Calculated properties

According to r2SCAN on HSE06 geometries, a Ga vacancy defect neighboring Sc on the Ga site in alpha-GaN (charge 0, spin 3/2, about Cs symmetry, nucleus: Ga with 4 N at 1.93 to 1.95 Å, 1.93 Å from the atom with the most spin, mean of 2 alike) (remark: the isotropic part lacks core polarization; in a test radical the isotropic part was over 25% off the all-electron value) has an A_iso(⁶⁹Ga) of -34.1 MHz and a ⁶⁹Ga anisotropic hyperfine parameter b (A∥ = a + 2b) of 0.34 MHz.
At the r2SCAN on HSE06 geometries level, Ti on the Ga site neighboring Al on the Ga site in monoclinic Ga₂O₃ (charge 0, spin 1/2, on the Ga site with 6 O at a mean 2.00 Å and the Ga site with 6 O at a mean 2.00 Å, about C1 symmetry, nucleus: Ga with 4 O at 1.83 to 1.86 Å, 3.46 Å from the atom with the most spin) (remark: rough, as it's sensitive to the k-mesh; the isotropic part lacks core polarization; in a test radical the isotropic part was over 25% off the all-electron value) shows an A_iso(⁶⁹Ga) of 5.24 MHz and a ⁶⁹Ga anisotropic hyperfine parameter b (A∥ = a + 2b) of 0.50 MHz.
According to r2SCAN on HSE06 geometries, H in an interstitial position neighboring B on the Ga site in zinc-blende AsGa (charge 0, spin 1/2, about C3v symmetry, nucleus: Ga with 4 As at 2.45 Å, 6.59 Å from the atom with the most spin, mean of 3 alike) (remark: the isotropic part lacks core polarization; in a test radical the isotropic part was over 25% off the all-electron value) has an A_iso(⁶⁹Ga) of 29.4 MHz and a ⁶⁹Ga anisotropic hyperfine parameter b (A∥ = a + 2b) of 1.40 MHz.